Simulation summary

formula & space group & method & density of states at the Fermi level [per eV per atom] \\
\hline
Sr₃CuGa₂ & Pnma, orthorhombic & r2SCAN meta-GGA & 0.74 \\